Computed values

## LiVSeS2 (Cm)
DFT-r2SCAN results
average volume per atom: 23 Å^3/atom

## AlInMgTe4 (I-4)
PET-MAD-S 1.6 (machine-learned potential) results
average volume per atom: 35 Å^3/atom